formula  symmetry  method  E_mix (ref. GaP and GaAs, both F-43m) [meV atom⁻¹]
cubic Ga4AsP3  P-43m  DFT (LDA)  5.840
CuAu-ordered Ga2AsP  P-4m2  WC  7.078
cubic Ga4As3P  P-43m  PBEsol+D3  4.760